Simulation summary

α-cristobalite SiO2(101) surface with 4.9 single silanol groups per nm², band of the O-H stretch of weakly hydrogen-bonded OH bonded to Si (the lower in wavenumber of 2 such; one mode per cell) at the reacting site before the step O-HfI3* + H2S → O-HfI2(SH)* + HI (earlier: HfI4 binds at O-H and loses I as HI), 1.6 nm² cell by r²SCAN+rVV10 (remark: such values missed their lab check in r2SCAN+rVV10) -> harmonic normal-mode frequency 3617 cm-1, harmonic band position after H → D exchange 2635 cm-1